First-principles data

crystal; space group; method; intraband plasma frequency [eV]; root mean square (RMS) electron velocity on the Fermi surface [×10⁵ m/s]; ρ_0 × λ [×10⁻¹⁶ Ω m²]; minimum plasma frequency [eV]; largest principal value of ω_p [eV]; resistivity scaling figure of merit ρλ for the best axis [×10⁻¹⁶ Ω m²]
UCoSe3; Pnma; r2SCAN meta-GGA; 0.89; 1.49; 99.8; 0.74; 0.97; 83.1
PtRh2Hf; P4/mmm; r2SCAN meta-GGA; 5.61; 5.77; 9.41; 5.57; 5.64; 9.17
Ir2Y7Se2; Imm2; r2SCAN meta-GGA; 1.44; 1.92; 49.6; 0.90; 2.06; 27.4
Au2Gd; I4/mmm; r2SCAN meta-GGA; 4.60; 6.53; 16.3; 4.42; 4.95; 13.7
In3Rh4Nb; I4/mmm; r2SCAN meta-GGA; 2.51; 4.34; 36.4; 2.31; 2.60; 33.6
GaAgMg4; C2/m; r2SCAN meta-GGA; 7.35; 11.4; 10.9; 7.20; 7.58; 10.3
Nb3Ag2AsS6; Amm2; r2SCAN meta-GGA; 2.30; 2.58; 25.9; 1.46; 2.65; 18.9
Pt7Pd2Ca2Sr; R-3m; r2SCAN meta-GGA; 3.68; 4.59; 18.2; 1.86; 4.31; 13.6
Pd9CuBi2; P4/mmm; r2SCAN meta-GGA; 2.66; 2.48; 20.5; 2.63; 2.71; 17.9
CuCo2Ta; P4/mmm; r2SCAN meta-GGA; 2.08; 4.16; 51.9; 1.94; 2.34; 40.9
Pd4Y3Ca; P4/mmm; r2SCAN meta-GGA; 5.74; 7.18; 11.2; 5.67; 5.78; 11.1
Ga2Ni9Mo; P4/mmm; r2SCAN meta-GGA; 2.26; 2.56; 29.4; 1.71; 2.49; 24.7